crystal & space group & system & method & remark & result \\
\hline
2H-aluminum nitride & - & Cd replacing Al (Cd$_\text{Al}$) & DFT-r2SCAN & - & (0/1+) level relative to the valence band maximum 0.02 eV; (1-/0) level relative to the valence band maximum 0.64 eV \\
tetragonal ordered In$_{0.5}$Al$_{0.5}$N & I$\bar{4}$2d, No. 122 & Ni replacing In (Ni$_\text{In}$) & DFT-HSE06 & - & (1-/0) level relative to the valence band maximum 1.56 eV; (1-/0) level's depth below the conduction band minimum 0.98 eV \\
orthorhombic La$_{3}$CuO$_{2}$S$_{3}$ & Pnma, No. 62 & S on the O site (S$_\text{O}$), direct coordinates 0.23 0.25 0.99, Wyckoff symbol 4c & r2SCAN with HSE06 band edges & - & (0/1+) level relative to the valence band maximum 0.03 eV; (0/1+) level's depth below the conduction band minimum 1.80 eV \\
trigonal TlPt$_{2}$Se$_{3}$ & P$\bar{3}$m1, No. 164 & As replacing Se (As$_\text{Se}$) & r2SCAN with HSE06 band edges & - & (0/1+) level relative to the valence band maximum 0.00 eV; (0/1+) level's depth below the conduction band minimum 0.99 eV; (1-/0) level relative to the valence band maximum 0.23 eV; (1-/0) level's depth below the conduction band minimum 0.76 eV \\
AlTaO4 & I41md & Cl on O's site, site 8b at 0 0.2 0.25 & r2SCAN with HSE06 band edges & further charges may be stable & (0/1+) level relative to the valence band maximum 3.55 eV; (0/1+) level's depth below the conduction band minimum 0.72 eV \\
orthorhombic cadmium diphosphide (CdP$_{2}$) & Pna2$_{1}$, No. 33 & Se replacing P (Se$_\text{P}$), position 4a, x/a = 0.01, y/b = 0.73, z/c = 0.15 & DFT-HSE06 & further charges may be stable & (1-/1+) level relative to the valence band maximum 1.53 eV; (1-/1+) level's depth below the conduction band minimum 0.59 eV \\
GaAlP2 & R3m & P vacancy, site 3a at 0 0 0.62 & DFT-HSE06 & further charges may be stable & (1+/3+) level relative to the valence band maximum 0.39 eV; (1+/3+) level's depth below the conduction band minimum 1.87 eV; (1-/1+) level relative to the valence band maximum 1.25 eV; (1-/1+) level's depth below the conduction band minimum 1.01 eV; (2-/1-) level relative to the valence band maximum 2.20 eV; (2-/1-) level's depth below the conduction band minimum 0.06 eV \\
Ba3Al4O9 & P-1 & O vacancy, site 2i at 0.04 0.79 0.37 & DD-RSH-CAM & further charges may be stable & (1+/2+) level relative to the valence band maximum 4.79 eV; (1+/2+) level's depth below the conduction band minimum 2.68 eV; (0/1+) level relative to the valence band maximum 4.98 eV; (0/1+) level's depth below the conduction band minimum 2.49 eV \\